Computed values

When a C atom (in a molecule with no bond to the surface; bonded to 3 H and C) of intact adsorbed MeCHO on amorphous SiO₂ with 4.1 OH groups/nm² (coverage 0.69 × 10¹⁴ cm⁻²) is calculated with HSE06 ΔSCF on r2SCAN+rVV10 geometries (remark: not checked against measurements; one small patch, and a learned potential made the glass; the surface is metastable, as it has a lower form; at best metastable, as a reacted form is lower), the core-level C 1s binding-energy shift (relative to C bonded to 3 H and C in gaseous MeCHO) is -0.17 eV.